First-principles data

optB88-vdW//rev-vdW-DF2 gives the reaction MoF6(g) + 3 SiH4(g) → Mo(s) + 3 SiF2(g) + 6 H2(g) (remark: this method missed its lab check, putting depositions too far uphill) a reaction energy (electronic) of -1.71 eV, a free energy of reaction, ΔG_r, at 200 °C and a partial pressure of 1 bar for each gas of -5.25 eV, a free energy of reaction, ΔG_r, at 300 °C and a partial pressure of 1 bar for each gas of -5.92 eV and a free energy of reaction, ΔG_r, at 400 °C and a partial pressure of 1 bar for each gas of -6.60 eV.